DFT results

[ωB97X-D3(BJ)] gaseous Hf(OMe)4(PMe3), name: tetramethoxo(trimethylphosphine)hafnium: Hirshfeld charge on the Hf atom = 0.73 e, least positive Hirshfeld charge on one methoxo ligand = -0.26 e, most positive Hirshfeld charge on one methoxo ligand = -0.24 e, Hirshfeld charge on the trimethylphosphine ligand = 0.26 e